Calculated properties

HSE06 on r2SCAN geometries predicts that interstitial K at the 90° Shockley partial in Si in Fd-3m (Burgers vector 1/6⟨112⟩, line along ⟨110⟩, glide plane (111), core structure: glide set, with the single-period reconstruction, one defect per 15.4 Å of line) (remark: the same calculation in r2SCAN missed its lab check; the clean core has a lower form, which was corrected for) has a defect–dislocation binding energy for q = +1, positive for attraction of 2.83 eV.

DFT (r2SCAN) predicts that interstitial Mg at the core of the pure screw threading dislocation with b = [0001] in hexagonal AlN in P6_3mc, #186 (pure screw, b = [0001] along its own line, minimum-energy core found, single defect in a cell 10.0 Å long along the line) (remark: this method missed its lab check in Si; the core shifts or is rebuilt, so it depends on the defects' spacing) has a binding energy to the dislocation (positive = attractive) for a mid-gap Fermi level, charge state 0 at the core and +2 in the bulk of 6.34 eV, a defect–dislocation binding energy for q = +2, positive for attraction of 4.37 eV, a defect–dislocation binding energy for q = +1, positive for attraction of 7.59 eV, a defect–dislocation binding energy for q = 0, positive for attraction of 9.70 eV and a defect–dislocation binding energy for q = -1, positive for attraction of 11.43 eV.

DFT (r2SCAN) predicts that Al substituting for Si at the Si core of a 30° Shockley partial in cubic SiC in F-43m, #216 (Burgers vector 1/6⟨112⟩, line along ⟨110⟩, glide plane (111), core structure: glide set, with its core atoms paired along the line, one defect per 12.3 Å of line) (remark: this method missed its lab check in Si) has a segregation energy to the dislocation with E_F at VBM + 0.49 eV, sign chosen so that positive means attraction of 1.46 eV and a segregation energy to the dislocation with E_F at VBM + 1.72 eV, sign chosen so that positive means attraction of 0.43 eV.

DFT (r2SCAN) gives Cd substituting for Ga at a mixed (a+c) threading dislocation in hexagonal GaN in P6_3mc, #186 (Burgers vector b = 1/3⟨11-23⟩, ξ ∥ [0001], glide plane (1-100), most stable core structure found, defect spacing of 10.4 Å along the dislocation line) (remark: this method missed its lab check in Si; may not be converged with the cell's size) a defect–dislocation binding energy for q = -1, positive for attraction of 1.83 eV and a defect–dislocation binding energy for q = 0, positive for attraction of 2.55 eV.

RPBE on PBEsol geometries gives Pt-site Sb impurity at the 60° dislocation (b = 1/2⟨110⟩) in cubic Pt in Fm-3m, #225 (dislocation with b = 1/2⟨110⟩ lying along ⟨110⟩ in the (111) slip plane, defect–image distance 8.3 Å along the line) (remark: the same calculation in r2SCAN missed its lab check in other metals) a defect–dislocation binding energy, positive for attraction of 0.68 eV.

DFT-PBEsol gives the tantalum vacancy at the edge dislocation with b = 1/2⟨111⟩ in cubic Ta in Im-3m, #229 (dislocation with b = 1/2⟨111⟩ lying along ⟨112⟩ in the (110) slip plane, defect–image distance 8.0 Å along the line) (remark: the same calculation in r2SCAN missed its lab check) a defect–dislocation binding energy, positive for attraction of 1.98 eV.

r2SCAN on RPBE geometries gives Pt on Co's site at the basal ⟨a⟩ edge dislocation in Co in P63/mmc (Burgers vector 1/3⟨11-20⟩, line along ⟨1-100⟩, glide plane (0001), one defect per 8.7 Å of line) (remark: this method missed its lab check in other metals; this method wrongly puts fcc cobalt below hcp) a defect–dislocation binding energy, positive for attraction of 0.15 eV.

HSE06 on r2SCAN geometries predicts that gallium on the arsenic sublattice at the As core of an undissociated 60° perfect dislocation in cubic GaAs in F-43m, #216 (Burgers vector 1/2⟨110⟩, line along ⟨110⟩, glide plane (111), core structure: glide set, with a 5/7 ring and a single period, one defect per 16.0 Å of line) (remark: the same calculation in r2SCAN missed its lab check in Si) has a binding energy to the dislocation (positive = attractive) for a mid-gap Fermi level, charge state 0 at the core and -1 in the bulk of 2.13 eV, a defect–dislocation binding energy for q = +1, positive for attraction of 3.01 eV and a defect–dislocation binding energy for q = 0, positive for attraction of 2.48 eV.

DFT (r2SCAN) gives Au_Al at the Sb core of the 90° Shockley partial dislocation in cubic AlSb in F-43m, #216 (Burgers vector 1/6⟨112⟩, line along ⟨110⟩, glide plane (111), core structure: glide set, with the double-period reconstruction, one defect per 17.5 Å of line) (remark: this method missed its lab check in Si; includes the potential of a charged line, which depends on the cell) a segregation energy to the dislocation with E_F at VBM + 0.31 eV, sign chosen so that positive means attraction of 1.10 eV and a segregation energy to the dislocation with E_F at VBM + 0.77 eV, sign chosen so that positive means attraction of 1.22 eV.

dielectric-dependent r2SCAN hybrid on r2SCAN geometries predicts that Ti substituting for C at the Lomer dislocation in cubic C in Fd-3m, #227 (Burgers vector 1/2⟨110⟩, line along ⟨110⟩, glide plane (001), core structure: 5/7 ring, one defect per 10.1 Å of line) (remark: the same calculation in r2SCAN missed its lab check in Si; the crystal between the cell's cores is strongly sheared) has a defect–dislocation binding energy for q = 0, positive for attraction of 7.12 eV.

DFT (r2SCAN) gives interstitial Be at the B core of the 30° Shockley partial in BAs in F-43m (Burgers vector 1/6⟨112⟩, line along ⟨110⟩, glide plane (111), core structure: glide set, with its core atoms paired along the line, one defect per 13.5 Å of line) (remark: this method missed its lab check in Si) a defect–dislocation binding energy for q = 0, positive for attraction of 3.44 eV.

DFT (r2SCAN) gives C substituting for In at the In core of a 30° Shockley partial in cubic InP in F-43m, #216 (Burgers vector 1/6⟨112⟩, line along ⟨110⟩, glide plane (111), core structure: glide set, with its core atoms paired along the line, one defect per 16.7 Å of line) (remark: this method missed its lab check in Si; includes the potential of a charged line, which depends on the cell) a segregation energy to the dislocation with E_F at VBM + 0.56 eV, sign chosen so that positive means attraction of 1.68 eV and a segregation energy to the dislocation with E_F at VBM + 1.01 eV, sign chosen so that positive means attraction of 1.50 eV.